Computed values

- ordered AlAs0.5Sb0.5 (#156), +2% (0001) biaxial strain: GW (G0W0@PBEsol) computed electronic band gap 0.81 eV
- CaHfO2S (#123), at 9 GPa: WC computed electronic band gap 2.13 eV
- ordered Hg0.125Zn0.875Se0.125Te0.875 (#6): PBE computed electronic band gap 0.44 eV
- PtNi3GeSi3 (#6), +3% uniaxial strain parallel to [100]: LDA computed electronic band gap 0.00 eV
- Zr3Ge3N8 (R3): WC computed electronic band gap 1.14 eV
- BaSrFeBiO6 (#216), +3.6% biaxial strain parallel to (001), zero out-of-plane strain: LDA (remark: not the ground state; doubtful: so small a gap may close between the k-points) computed electronic band gap 0.02 eV
- anatase TiO2 (I41/amd), at 6 GPa: GW (G0W0@PBE) computed electronic band gap 3.55 eV [observed: TiO2 (anatase, I41/amd) at ambient pressure: band gap 3.2 eV]
- Ca2Pb3Sn3 (#115): r²SCAN+D3(BJ) computed electronic band gap 0.00 eV
- CrFeNi2P2 (#189), +3% biaxial strain parallel to (0001), zero out-of-plane strain: PBE computed electronic band gap 0.00 eV
- ordered Ga0.5Al1.5BN3 (#156), at 4 GPa: HSE06@PBE computed electronic band gap 5.14 eV
- SnSi5 (#11), +2% (001) biaxial strain: HSE03 computed electronic band gap 0.73 eV
- CdS (#216), lattice parameters set to CdSe values: HSE06@PBE computed electronic band gap 1.69 eV [observed: unstrained CdS (zincblende, F-43m): band gap 2.4 eV (300 K, direct)]
- rock salt NaBr (#225), at 6 GPa: PBE0@PBE computed electronic band gap 6.76 eV [observed: NaBr (NaCl structure, Fm-3m) at ambient pressure: band gap 7.5 eV]
- ordered W0.25Mo0.75O3 (#6), -1.5% (001) biaxial strain: HSE06@PBE computed electronic band gap 2.64 eV
- PbClBr (P4/nmm): GW (G0W0@PBE) computed electronic band gap 3.78 eV
- ordered PbZr0.5Ti0.5O3 (#38): GW (G0W0@PBE) computed electronic band gap 2.82 eV